compound, system, functional, remark, isotropic ²⁹Si hyperfine coupling a [MHz], axial ²⁹Si hyperfine coupling b (A∥ = a + 2b) [MHz]
elemental silicon (Si), "complex formed by substitutional selenium and the fluorine interstitial, charge 0, spin 1/2, about Cs symmetry, nucleus: Si with 4 Si at 2.34 to 2.36 Å, 5.79 Å from the atom with the most spin, mean of 2 alike", r2SCAN on HSE06 geometries, probably depends on the cell's size; sensitive to the k-mesh; the isotropic part lacks core polarization, -14.9, -0.23